{"formula": "GeSiO4", "sg": "Cmmm", "case": "N substituting for O (next to 1 Ge and 2 Si), under +2% of biaxial strain in the (001) plane ({001} on the underlying tetragonal axes), 12.5% N", "xc": "r²SCAN", "net magnetic moment of the simulation cell (spin only) [Bohr magnetons]": 1, "maximum atom-resolved spin moment [Bohr magnetons]": 0.628}
{"formula": "alpha-quartz GeO2", "sg": "P3221", "case": "(0001) surface, 9.6 Å film", "xc": "HSE06", "computed Eg (direct) [eV]": 5.159, "expt.": "bulk GeO2 (hexagonal, quartz type, P3121): band gap 6.6 eV"}
{"formula": "CGe₇Si₈", "sg": "Pm", "xc": "PET-MAD-S 1.6 (machine-learned potential)", "volume per atom [Å^3/atom]": 19.9}
{"formula": "ScTaO4", "sg": "I-4m2", "xc": "MS2", "remark": "doubtful", "hole conductivity effective mass (directional harmonic mean) [m₀]": 1.852}
{"formula": "CuLiS₂ (100) surface", "sg": "Pnnm", "case": "11.7 Å slab", "xc": "GGA-PBE", "computed energy band gap [eV]": 0.70}
{"formula": "BiO₄Sb (010) surface", "sg": "Cmmm", "case": "7.4 Å slab", "xc": "PBE+D4", "electron affinity [eV]": 4.74}
{"formula": "InN₃Sc₂ (001) surface", "sg": "Immm", "case": "14.4 Å slab", "xc": "GGA-PBEsol", "E_vac − E_VBM [eV]": 3.72}
{"formula": "Al₂CTe (11-20) surface", "sg": "R3m", "case": "16.3 Å slab", "xc": "PET-MAD-S 1.6 (machine-learned potential)", "specific surface energy [J m⁻²]": 0.21}
{"formula": "Ge₂Si₄W₃ (100) surface", "sg": "Fmm2", "case": "6.9 Å slab", "xc": "SevenNet-0 (machine-learned potential)", "specific surface energy [J m⁻²]": 1.12}
{"formula": "γ-Si3N4", "sg": "Fd-3m", "case": "C substituting for N, 3.12% C", "xc": "rSCAN", "net magnetic moment of the simulation cell (spin only) [Bohr magnetons]": 1, "maximum atom-resolved spin moment [Bohr magnetons]": 0.277}
{"formula": "O₁₂Sc₄Ti₃", "sg": "R-3", "xc": "HSE06", "computed energy band gap [eV]": 4.18}
{"formula": "GeSi9", "sg": "R3m", "xc": "GFN1-xTB (tight binding)", "G_Hill [GPa]": 45.40, "aggregate Young's modulus Y (VRH) [GPa]": 115.2, "elastic constant C11 [GPa]": 150.7, "elastic constant C12 [GPa]": 53.36}
{"formula": "Bi₂O₂Te (101) surface", "sg": "I4/mmm", "case": "3.8 Å slab", "xc": "GGA-PBE", "E_vac − E_VBM [eV]": 4.57}
{"formula": "Bi₂SnTe₄", "case": "I incorporated on the Te sublattice (6-fold site) in a sheet, 6.25% I doping", "xc": "WC", "remark": "doubtful", "net magnetic moment of the simulation cell (spin only) [Bohr magnetons]": 0.001, "maximum atom-resolved spin moment [Bohr magnetons]": 0.000}
{"formula": "WC-type NNb (11-20) surface", "case": "8.9 Å slab", "xc": "GGA-PBE", "specific surface energy [J m⁻²]": 2.88}
{"formula": "AlInN₃Sc (11-20) surface", "sg": "P3m1", "case": "4.7 Å slab", "xc": "GGA-PBE", "computed energy band gap [eV]": 0.00}
{"formula": "Al₂InO₆Sc", "sg": "R3", "xc": "GGA-PBEsol", "heat of formation [eV per atom]": -2.92}
{"formula": "In₃P₂Sb (100) surface", "sg": "I-4m2", "case": "6.5 Å slab", "xc": "GGA-PBEsol", "E_vac − E_VBM [eV]": 4.69}
{"formula": "CNNb₂ (11-20) surface", "sg": "R-3m", "case": "6.3 Å slab", "xc": "GGA-PBEsol", "remark": "doubtful: it includes the strain energy of another functional's geometry", "specific surface energy [J m⁻²]": 3.00}
{"formula": "AlN₆Sc₃Y₂", "sg": "C2/m", "xc": "PET-OMat-S (machine-learned potential)", "lowest ω_opt(Γ) (< 0 if imaginary) [cm-1]": -94.96}
{"formula": "GeSi2O6", "sg": "C2", "case": "Bi substituting for Ge, 1 in 4", "xc": "GGA-PBE", "unit-cell edge length a [Å]": 9.077, "lattice parameter b [Å]": 4.975, "unit-cell parameter c [Å]": 5.640, "mean dopant–neighbour distance over the 4 closest atoms [Å]": 2.108, "relative change in volume per atom [%]": 3.804}
{"formula": "HfO₈Zr₃", "sg": "P1", "xc": "PBE0@PBE", "computed energy band gap [eV]": 6.37}
{"formula": "Al₂InP₃", "sg": "Cm", "case": "Cd incorporated on the In sublattice, substitution level 1/6", "xc": "MACE-MPA-0 (machine-learned potential)", "substitution energy E_sub [eV]": 0.30}
{"formula": "MnS₂", "sg": "Pa-3", "case": "Fe incorporated on the Mn sublattice, 12.5% Fe doping", "xc": "GGA-PBE", "mean density of states in a window of roughly ±0.4 eV centred on EF [states/eV per atom]": 0.492, "spin polarization near the Fermi level [%]": -91.26, "net magnetic moment of the simulation cell (spin only) [Bohr magnetons]": 7.01, "maximum atom-resolved spin moment [Bohr magnetons]": 1.152}